| formula | space group | system | theory | remark | result |
|---|---|---|---|---|---|
| Pt | - | Ni–vacancy pair moving on the Pt sublattice, path: the lowest for long-range travel | DFT (PBEsol) | - | activation energy for migration 1.25 eV |
| alpha-quartz SiO2 | P3221 | C on Si's site next to interstitial K, charge 0, spin 1/2, about C1 symmetry, nucleus: K with 7 O at 2.35 to 2.80 Å and 1 C at 3.04 Å, part of the defect, 3.04 Å from the atom with the most spin | DD-PBE0 on HSE06 geometries | the isotropic part lacks core polarization | isotropic ³⁹K hyperfine coupling a 2.87 MHz; b for ³⁹K (A∥ = a + 2b) 0.22 MHz |
| amorphous oxide of In and Ga in the atomic ratio 1:1 | - | O atom (of a hydroxyl; neighbours Ga at 1.87 Å (which has 4 O), Ga at 1.88 Å (4 O); H at 1.014 Å; 1.01 Å from the defect) at interstitial H (charge +1; as a hydroxyl; nearest metals Ga at 2.3 Å, Ga at 2.4 Å, Ga at 2.7 Å, Ga at 2.8 Å and In at 2.9 Å) | HSE06 on r2SCAN geometries | such values missed their lab check; a learned potential made the glass | ¹⁷O quadrupole coupling C_Q (eQV_zz/h) 6.96 MHz; electric-field-gradient (EFG) asymmetry η 0.16 |
| amorphous In2O3 | - | O atom (bonded to 4 In; 2.56 Å from the defect) at an O vacancy with one H 2.8 Å away (charge -1; as H on metal; the missing O was bonded to 4 In; the metals nearest to the vacant site are In at 1.8 Å, In at 2.1 Å, In at 2.1 Å, In at 2.6 Å and In at 3.7 Å) | LAK on r2SCAN geometries | such values missed their lab check; a learned potential made the glass; it may ionize in a larger cell; metals trap two of the electrons, and in HSE06 such forms are almost never as stable as charge +1 | ¹⁷O quadrupole coupling C_Q (eQV_zz/h) -3.18 MHz |
| amorphous oxide of In and Zn in the atomic ratio 1:5 | - | O atom (bonded to 4 Zn; 2.62 Å from the defect) at interstitial H (charge -1; as H on metal; nearest metals Zn at 1.6 Å, In at 1.9 Å, Zn at 2.2 Å, Zn at 3.1 Å and In at 3.2 Å) | r2SCAN meta-GGA | such values missed their lab check; a learned potential made the glass; usually not the lowest form at this charge; includes a lasting rearrangement of the glass; the sign means little, as η is near 1 | ¹⁷O quadrupole coupling C_Q (eQV_zz/h) -2.42 MHz; electric-field-gradient (EFG) asymmetry η 0.94 |
| amorphous InGaZnO4 | - | O atom (bonded to 3 In; 3.09 Å from the defect) at an O vacancy holding one H (charge -1; as H on metal; the missing O was bonded to 3 In and 1 Zn; nearest metals In at 1.7 Å, Zn at 1.7 Å, In at 2.1 Å, In at 2.5 Å and Ga at 3.6 Å) | r2SCAN meta-GGA | not checked against measurements; a learned potential made the glass; it may ionize in a larger cell; metals trap two of the electrons, and in HSE06 such forms are almost never as stable as charge +1; without the cell's charged background, about 0.2 eV higher per unit of positive charge; with the core hole its sign may differ | O 1s XPS binding energy shift (initial-state approximation) referenced to the mean of all O sites in the defect-free film -0.46 eV; defect-induced initial-state shift in the O 1s binding energy of the same atom -0.04 eV |
| a-LaAlO3 | - | one H2 molecule, single-cell bottleneck, center-to-nearest-atom distance 1.73 Å in the pristine glass, closest approach 1.53 Å between H and O | PBE0-D3(BJ) on r2SCAN+rVV10 geometries | not checked against measurements; a learned potential made the glass; bonds of the glass change; for the intact gas, which may also react with the glass; the gas reacts beyond the saddle | energy barrier for permeation from the gas phase to the highest saddle point on the most favourable path through the glass 1.20 eV; diffusion activation energy E_D (maximum along the most favourable pathway through the glass, measured from the most stable site) 1.15 eV |
| Mo on Al's site near the interface of amorphous Al2O3 on monolayer MoS2 | - | 2.0 Å into the amorphous Al2O3 from interface 1, at a site bonded to 4 O | r2SCAN+rVV10 | one site in one model; includes a wider rearrangement of the stack; the defect moves or rebonds away from this site; not converged with the cell's size; the same calculation in HSE06 missed its lab check | (+2/+1) charge transition level above the VBM of monolayer MoS2 1.53 eV |
| ordered Hf0.5Zr0.5O2 | Pc | (Ga_Hf–Ta_Hf) defect complex, polar orthorhombic phase, Hf and Zr in alternate (001) planes, charge -1, spin 1/2, about C1 symmetry, nucleus: Zr with 7 O at 2.03 to 2.29 Å, 3.44 Å from the atom with the most spin | r2SCAN on HSE06 geometries | hardly checked against measurements for such a metal; the isotropic part is numerically unsure by about 3 MHz; the isotropic part lacks core polarization; in a test radical the isotropic part was over 25% off the all-electron value | ⁹¹Zr Fermi contact term A_iso -5.46 MHz |
| gas-phase dissociative ionization e⁻ + Hf(NMe2)3(O2CH) → Hf(NMe2)3 + O2CH⁺ (rearranged) + 2 e⁻ | - | - | r2SCAN-D4//ωB97X-D3(BJ) | not checked against measurements | thermochemical onset at 0 K 13.40 eV |
| (110) surface of germanium with every outermost atom terminated by a single hydrogen atom | - | etch step (*Ge)(*GeH)2GeH → the surface without it + GeH2(g) (GeH2 leaving, with its neighbour's H), in-plane cell area of 1.36 nm² | r2SCAN+rVV10 | the saddle covers only part of the step | zero-point correction to the activation barrier -0.08 eV |
| an O vacancy with added F near the interface of Al2O3 on GaN(0001) | - | 2.7 Å into the amorphous Al2O3 from interface 1, the Ga face, (0001), of GaN against Al2O3 | HISS | one site in one model; a nearby site is lower; a lower state of another sort isn't counted; not checked against measurements | E_b vs. free F atom (E_F = E_c of GaN, > 0 if bound) 6.11 eV |